First-principles data

DD-RSH-CAM run on ZnMgSe₂ (P4̄m2), Be_Mg center, ordered alloy finished: distance from the Be atom to its nearest neighbour, Se (charge +2) = 2.17 Å, displacement of the Be atom from the lattice site (charge +2) = 0.26 Å